First-principles data

We ran r2SCAN on MoNi (space group Pm3̄m, #221) (on the lattice of WMo) (remark: doubtful) and found that its mean Fermi speed is 3.352 10⁵ m/s, its unscreened plasma energy averaged over polarisation directions is 6.296 eV and its orientationally averaged ρλ figure of merit is 4.973 10⁻¹⁶ Ω m². When B32 GaLi (-2% biaxial strain in the (001) plane) is calculated with vdW-DF2, the mean Fermi speed is 7.327 10⁵ m/s, the strain energy is 1.113 meV/atom and the mean biaxial stress (tension positive) is -0.493 GPa. We ran PBEsol on B2 CuSc (remark: doubtful) and found that its mean Fermi speed is 4.979 10⁵ m/s. When Ti2CuAl (space group P4/mmm) is calculated with r2SCAN (remark: doubtful), the mean Fermi speed is 2.476 10⁵ m/s.